Task: estimate the DFT (r2SCAN) result for Sr2Pt6AlB [R-3m].
Answer: ε″ (interband, 0.5 eV) 28, ε″ (interband, 0.75 eV) 17, ε″ (interband, 1 eV) 15, ε″ (interband, 1.25 eV) 25, ε″ (interband, 1.5 eV) 28 and ε″ (interband, 2 eV) 23

Q: What does DFT (r2SCAN) give for Er2CoAl3 [P63/mmc]?
A: The ⟨V_Bader⟩(Er) is 16.8 Å^3, the ⟨V_Bader⟩(Co) is 21.5 Å^3 and the ⟨V_Bader⟩(Al) is 18.2 Å^3.

Q: What does DFT (r2SCAN) give for LaZnGa4 [P6/mmm]?
A: The unscreened Drude plasma frequency ħω_p is 5.36 eV, the minimum unscreened ħω_p over polarizations is 3.75 eV, the energy of the lowest-lying plasmon is 13.34 eV, the plasmonic figure of merit −ε′/ε″ at 633 nm is 0.67, the opaque-surface solar absorptance α_sol is 27 % and the T_vis of a 10 nm film is 17 %.

Task: estimate the r2SCAN+rVV10 result for C8H6Br2O4 [P21/c, #14].
Answer: ⟨V_Bader⟩(C) 8.3 Å^3, ⟨V_Bader⟩(H) 5.9 Å^3, ⟨V_Bader⟩(O) 15.1 Å^3 and ⟨V_Bader⟩(Br) 31.3 Å^3

Q: What does r2SCAN+rVV10 give for C13H11N3O2 [Cc]?
A: The ⟨V_Bader⟩(C) is 10.7 Å^3, the ⟨V_Bader⟩(H) is 5.9 Å^3, the ⟨V_Bader⟩(O) is 15.8 Å^3 and the ⟨V_Bader⟩(N) is 11.3 Å^3.

Task: estimate the DFT (r2SCAN) result for MoRu2 [P63/mmc, #194].
Answer: shortest Ru–Ru distance 2.39 Å and shortest Mo–Mo distance 2.70 Å

Q: What does DFT (r2SCAN) give for Mg5Rh2 [R-3m]?
A: The ε″ (interband, 3 eV) is 12 and the ε″ (interband, 5 eV) is 4.0.

Task: estimate the r2SCAN shifted to the HSE06 gap + spin-orbit coupling result for LaAtCl2 [P21/m].
Answer: absorption threshold for vertical transitions at α = 1 μm⁻¹ 2.97 eV, theoretical absorption threshold measured from the band-gap energy 0.09 eV, absorption threshold for vertical transitions at α = 10 μm⁻¹ 3.68 eV, direct absorption coefficient at 589 nm 0.00 per μm and η_max of an ideal 0.5 μm thick solar cell (direct transitions only) 5.0 %